First-principles data

- TaReO₆ (P1, triclinic): r2SCAN+rVV10 mass per unit volume 6.92 g/cm^3, energy above the convex hull of competing phases 65 meV/atom, atomization energy per atom 6.41 eV/atom
- CoNi₂Ga₇ (I4/mmm, tetragonal): DFT (r2SCAN) mass per unit volume 7.57 g/cm^3, energy above the convex hull of competing phases 61 meV/atom, atomization energy per atom 3.62 eV/atom, total density of states (TDOS) at E_F 0.48 per eV per atom
- RaAu (Cmcm, orthorhombic): DFT (r2SCAN) mass per unit volume 9.65 g/cm^3, energy above the convex hull of competing phases -23 meV/atom, atomization energy per atom 3.15 eV/atom, total density of states (TDOS) at E_F 0.62 per eV per atom
- GeVO₄ (I4₁md, tetragonal): r2SCAN+U mass per unit volume 5.43 g/cm^3, energy above the convex hull of competing phases -1 meV/atom
- ZrPd₆In (Fm3̄m, cubic): DFT (r2SCAN) mass per unit volume 10.98 g/cm^3, atomization energy per atom 4.75 eV/atom, total density of states (TDOS) at E_F 0.258 per eV per atom
- Sr₃Pb₂Ti₆SnO₁₈ (Amm2, orthorhombic): HSEsol mass per unit volume 6.30 g/cm^3, energy above the convex hull of competing phases 37 meV/atom
- OF2 (Imm2): r2SCAN+rVV10 mass per unit volume 2.14 g/cm^3, energy above the convex hull of competing phases 90 meV/atom, atomization energy per atom 1.52 eV/atom
- K4Bi2O (I4/mmm): vdW-DF3-opt2 mass per unit volume 4.92 g/cm^3, energy above the convex hull of competing phases 112 meV/atom, total density of states (TDOS) at E_F 0.13 per eV per atom
- HfZr₆TaN₈ (Fm3̄m, cubic): DFT (PBEsol) mass per unit volume 9.15 g/cm^3, energy above the convex hull of competing phases 47 meV/atom, total density of states (TDOS) at E_F 0.31 per eV per atom
- CoPtP₃S (P2₁, monoclinic), NM calculation: DFT (r2SCAN) mass per unit volume 7.25 g/cm^3, atomization energy per atom 4.55 eV/atom
- Ga₃AsS₃ (P6₃mc, hexagonal): r2SCAN+rVV10 mass per unit volume 4.15 g/cm^3, energy above the convex hull of competing phases 32 meV/atom, atomization energy per atom 3.73 eV/atom
- LaZn₂NbN₄ (P3₁21, trigonal): DFT (r2SCAN) mass per unit volume 6.30 g/cm^3, energy above the convex hull of competing phases -48 meV/atom, atomization energy per atom 4.98 eV/atom
- calcium titanate (R3̄, rhombohedral): DFT (r2SCAN) mass per unit volume 3.73 g/cm^3, energy above the convex hull of competing phases 49 meV/atom, atomization energy per atom 6.46 eV/atom; vs measured: CaTiO3 (perovskite, Pnma): density = 4.01 g/cm³ (specific gravity)
- CsInBr4 (Pnma): r2SCAN+rVV10 mass per unit volume 3.99 g/cm^3, atomization energy per atom 2.94 eV/atom
- NH4In4I5 (P-4): r2SCAN+rVV10 mass per unit volume 4.99 g/cm^3, atomization energy per atom 2.76 eV/atom
- Tl₂HgCdO₄ (P4/mmm, tetragonal): DFT (r2SCAN) mass per unit volume 10.93 g/cm^3, energy above the convex hull of competing phases 195 meV/atom, atomization energy per atom 2.75 eV/atom, total density of states (TDOS) at E_F 0.23 per eV per atom
- Li₆NbTe₄I₃ (R3, rhombohedral): DFT (r2SCAN) mass per unit volume 3.73 g/cm^3, atomization energy per atom 3.08 eV/atom
- Li6Pr3Bi3Te4O24 (I4132): DFT (r2SCAN) mass per unit volume 6.56 g/cm^3, energy above the convex hull of competing phases 0 meV/atom
- hexagonal antiperovskite Ba₃BiN: r2SCAN+rVV10 mass per unit volume 6.30 g/cm^3, energy above the convex hull of competing phases -150 meV/atom, atomization energy per atom 3.89 eV/atom
- 3C-germanium carbide: r2SCAN+rVV10 mass per unit volume 5.93 g/cm^3, energy above the convex hull of competing phases 336 meV/atom, atomization energy per atom 5.55 eV/atom
- CoNiPt (Imm2): DFT (r2SCAN) mass per unit volume 13.96 g/cm^3, energy above the convex hull of competing phases 25 meV/atom, atomization energy per atom 5.12 eV/atom, total density of states (TDOS) at E_F 0.69 per eV per atom
- CoGaGe (F4̄3m, cubic): DFT (r2SCAN) mass per unit volume 7.67 g/cm^3, energy above the convex hull of competing phases 77 meV/atom, atomization energy per atom 3.87 eV/atom, total density of states (TDOS) at E_F 0.61 per eV per atom
- Na₂Ga₁₁O₁₇ (R3̄m, rhombohedral): DFT (r2SCAN) mass per unit volume 5.17 g/cm^3, energy above the convex hull of competing phases 50 meV/atom, atomization energy per atom 4.73 eV/atom, total density of states (TDOS) at E_F 0.04 per eV per atom
- Tl₂AlGe₄BO₁₂ (I4̄, tetragonal): DFT (r2SCAN) mass per unit volume 5.14 g/cm^3, atomization energy per atom 5.12 eV/atom